Simulation summary

| Formula | Space group | Case | Functional | Remark | Result | experiment |
|---|---|---|---|---|---|---|
| BaMg$_{2}$O$_{3}$ | Immm, #71 | - | r²SCAN | - | formation energy -2.9 eV/atom | - |
| CaPtAl | P4/nmm, #129 | - | rev-vdW-DF2 | - | calculated band gap 0.0 eV | - |
| Ga$_{4}$N$_{3}$As | Pm, #6 | - | r²SCAN | - | lattice constant a 5.537 Å; lattice constant b 3.370 Å; lattice constant c 5.910 Å | - |
| alpha-quartz SiO2 | P3221 | Fe substituting for Si, 1 in 9 | HISS | doubtful | calculated widest gap near the Fermi level 2.806 eV | undoped SiO2 (hexagonal, P3121): band gap = 8.9 eV (direct) |
| LaHI$_{2}$ | - | V$_{La}^{0}$ center in a sheet, supercell of 64 atoms | HSEsol | - | electron affinity 5.4 eV | - |
| Mg$_{2}$Cd$_{2}$Zn$_{2}$Se$_{5}$S | C2, #5 | - | PET-OMat-S (machine-learned potential) | - | shear modulus (Hill average) 19.29 GPa; Young's modulus (Hill average) 51.17 GPa; highest zone-centre vibration of the computed cell 314.6 cm⁻¹; energy of mixing from MgCdZnS3 and MgCdZnSe3 in the Imm2 structure -0.152 meV/atom; Poisson's ratio (Hill average) 0.327; longitudinal speed of sound in a polycrystal 4.119 km/s | - |
| Sc$_{4}$RhPd$_{2}$Ga | R$\bar{3}$m, #166 | (10$\bar{1}$0) facet, 5.3 Å thick film | r²SCAN | - | surface energy 1.5 J/m2 | - |
| Ti$_{2}$NbGe$_{2}$ | P4/mbm, #127 | - | r²SCAN+D3(BJ) | - | density of states within about 0.2 eV of the Fermi level 0.449 states/eV per atom | - |
| Ca$_{2}$Pd$_{6}$Ga | C2/m, #12 | - | r²SCAN+D3(BJ)-ATM | - | formation energy -0.7 eV/atom | - |
| Mg$_{2}$TaPt$_{3}$ | P4/mmm, #123 | (1 1 0) facet, 8.1 Å thick film | HSE06 | - | calculated band gap 0.0 eV | - |
| Ag$_{2}$Al | P4/nmm, #129 | (1 0 0) facet, 4.3 Å thick film | r²SCAN | - | mean distance to the nearest neighbour 2.781 Å; distance between the film's outermost nuclei 2.780 Å; shortest distance between two atoms 2.747 Å | - |
| Rh2CoAl4 | P4/mmm | Ni substituting for Rh (site 1 of 2), 1 in 8 | HSE06 | - | substitution energy -0.1 eV | - |
| Nb$_{8}$Mn$_{5}$Fe$_{3}$ | Pm$\bar{3}$m, #221 | - | PBEsol | - | calculated band gap 0.0 eV | - |
| PdP$_{2}$S$_{6}$ | C2, #5 | - | rVV10 | doubtful | hole mass (harmonic mean over directions) 0.998 m_e | - |
| Cd$_{2}$HgSe$_{3}$ | R3, #146 | V$_{Cd}^{0}$ center (site 2 of 2), 24-atom host supercell, chemical potentials taken from the elemental phases | LDA | doubtful: it includes the strain energy of another functional's geometry | formation energy 3.3 eV | - |
| BaAs2O6 | C2/c | P substituting for As (6-fold site), 1 in 8 | vdW-DF-C09 | doubtful: it includes the strain energy of another functional's geometry | substitution energy -2.9 eV | - |
| Hf$_{4}$Zr$_{2}$C$_{3}$N$_{3}$ | Pmm2, #25 | - | r²SCAN | - | lattice constant a 3.258 Å; lattice constant b 4.603 Å; lattice constant c 9.777 Å | - |
| HfZr$_{5}$N$_{5}$ | P$\bar{1}$, #2 | Sn$_{Zr}$ center (site 3 of 3), sublattice concentration 1/15 | HSE06 | - | density of states within about 0.4 eV of the Fermi level 0.302 states/eV per atom | - |
| PuPt | Cmcm, #63 | (0 0 1) facet, 12.7 Å thick film | LDA | - | work function 3.7 eV | - |
| In$_{2}$BiO$_{5}$ | C2/c, #15 | (1 0 0) facet, 10.3 Å thick film | PBEsol | doubtful: the cell's symmetry or starting geometry may have kept it from a lower structure | work function 5.7 eV | - |
| Ba$_{5}$As$_{2}$ | C2/c, #15 | Sr$_{Ba}$ center (4-fold site), with 5% strontium | optB88-vdW | - | density of states within about 0.4 eV of the Fermi level 0.949 states/eV per atom | - |
| Hf$_{2}$PdSi$_{2}$ | C2/m, #12 | (0 1 0) facet, 7.8 Å thick film | PBEsol | - | work function 4.4 eV | - |
| NbMo3S8 | Cm | sheet, 1 layer | rev-vdW-DF2 | - | work function 6.0 eV | - |
| Nb$_{4}$Mo$_{3}$Ru$_{2}$ | P$\bar{3}$m1, #164 | (10$\bar{1}$0) facet, 7.7 Å thick film | rVV10 | - | work function 4.2 eV | - |
| TiTaCo4Ni2 | Pmm2 | - | r²SCAN | doubtful | calculated band gap 0.0 eV | - |
| LiEuH$_{3}$ | Pm$\bar{3}$m, #221 | - | HSE03 | - | density of states within about 0.4 eV of the Fermi level 0.004 states/eV per atom; largest spin moment on one atom 6.868 μB | - |
| Fe$_{2}$Al | I4/mmm, #139 | (1 0 0) facet, 7.2 Å thick film | rMS-RPBEl | - | density of states within about 0.2 eV of the Fermi level 0.535 states/eV per atom; spin polarisation near the Fermi level -24.58 %; largest spin moment on one atom 2.835 μB | - |
| double perovskite strontium aluminum niobate | - | Ta$_{Nb}$ center, sublattice concentration 1/4 | HSE06 | - | calculated widest gap near the Fermi level 4.611 eV; calculated gap between filled and empty levels 4.611 eV | - |
| BaSr$_{2}$Zn | - | (110) slab, ≈8-Å-thick layer with the outermost Ba substituted by Ca, indices in the ordered crystal's lattice basis | N12 | - | work function 2.4 eV | - |
| CdSn$_{4}$Te$_{5}$ | I4, #79 | (1 1 0) facet, 13.9 Å thick film | r²SCAN+SOC | doubtful: it includes the strain energy of another functional's geometry | surface energy 0.2 J/m2 | - |
| CaNbPd$_{6}$ | P4/mmm, #123 | La$_{Ca}$ center, sublattice concentration 1/4 | r²SCAN | - | lattice constant a 4.018 Å; lattice constant c 8.073 Å; mean distance from the doped site to its 12 nearest neighbours 2.935 Å; change in volume per atom 1.063 % | - |
| SrMgAl$_{3}$ | I$\bar{4}$m2, #119 | V$_{Sr}^{0}$ center, supercell of 45 atoms | r²SCAN-L | - | density of states within about 0.4 eV of the Fermi level 0.308 states/eV per atom | - |